[rev-vdW-DF2] Ni5As (space group Cmmm): average DOS within approximately ±0.2 eV of the Fermi level = 1.319 states/eV per atom, spin polarisation in the vicinity of the Fermi level = -13.04 %, maximum spin magnetic moment on a single atom = 0.081 μB
[PBEsol] CsGaGeSeS3 (space group P1): static k value = 10.7
[r²SCAN+D3(BJ)] Ba2Nb2O7 (space group C2/m): atomic volume = 20.1 Å³/atom
[LDA] Al2InP3 (space group P6_322): atomic volume = 17.3 Å³/atom
[HSE06] ZnN6 (space group C2): lattice constant a = 11.17 Å, b-axis lattice constant = 5.778 Å, mass per unit volume = 2.355 g/cm^3, average nearest-neighbour interatomic distance = 1.275 Å, ∠(a, c) of the conventional cell = 116.2 deg
[PBEsol] triiron aluminide (space group Fm-3m), (111) plane strained biaxially by +2.4%: magnetic moment per atom = 1.48 Bohr magnetons per atom; vs observed: unstrained Fe3Al (Fm-3m): saturation moment per atom 1.3 μB
[SevenNet-l3i5 (machine-learned potential)] CrCo5 (space group P-62m), lattice fixed to that of CrIr5 (remark: doubtful: this method may have relaxed the cell to another structure than the given one; without LO-TO splitting): highest optical phonon frequency at Γ = 337 cm⁻¹
[HISS] CsCu4S3 (space group P4/mmm) (remark: doubtful: the average over energy may be far from the value at the Fermi level itself, and can even change the other way): average DOS within approximately ±0.2 eV of the Fermi level = 0.344 states/eV per atom
[PBEsol] ZrAl2B6 (space group R-3m): formation enthalpy = -0.31 eV atom⁻¹
[HSE12s] Ga3Al4P3As4 (space group R3m), lattice fixed to that of In3Al4P3As4: calculated bandgap = 1.53 eV
[PET-MAD-S 1.6 (machine-learned potential)] Li2BaBiP (space group I4mm): formation enthalpy = -0.88 eV atom⁻¹
[HSE06+BSE] Sr2OI2 (space group Ibam): BSE refractive index at 589 nm = 2.132